Computed values

Q: What does PBEsol give for a freestanding sheet of AsSeCl (remark: doubtful)?
A: The conduction band minimum below the vacuum level is 4.22 eV.

Q: What does LDA give for a freestanding sheet of Pt3SnS2Se6 in Pm (2 ML) (remark: doubtful)?
A: The conduction band minimum below the vacuum level is 5.13 eV.

Task: estimate the SOGGA result for the (100) surface of BaPdO3 in C2/m (9.7 Å film).
Answer: conduction band minimum below the vacuum level 2.09 eV

Task: estimate the HSE06 result for the (100) ordered In0.6Ga0.4As0.6Sb0.4 surface in Imm2 (d_slab = 6.5 Å).
Answer: conduction band minimum below the vacuum level 4.39 eV

Q: What does TM give for a (11-20) slab of MgO (magnesia) in P6_3mc (d_slab = 6.5 Å)?
A: The conduction band minimum below the vacuum level is 2.66 eV.
As measured, MgO (Fm-3m) has an electron affinity of 1.2 eV.

Task: estimate the LDA result for a neutral Pd antisite on the Fe site in a sheet of Pd2FeO6 (periodic cell with 36 atoms) (remark: doubtful).
Answer: conduction band minimum below the vacuum level 7.34 eV

Task: estimate the HSEsol result for the (11-20) surface of CsY2TlSe4 in P-6m2 (8.3 Å film).
Answer: conduction band minimum below the vacuum level 2.15 eV

Task: estimate the LDA result for a freestanding sheet of SnPS3 in R-3 (1 layer thick).
Answer: conduction band minimum below the vacuum level 4.41 eV